DFT results

formula  space group  case  theory  result
K₃N  P6₃/mcm  S at the N position, site fraction 1/6  r2SCAN  density of states within about 0.4 eV of the Fermi level 0.779 states/eV per atom
IrRh₃  I4/mmm  -  HSE06  density of states within about 0.2 eV of the Fermi level 0.836 states/eV per atom; mean Fermi velocity 6.338 10⁵ m/s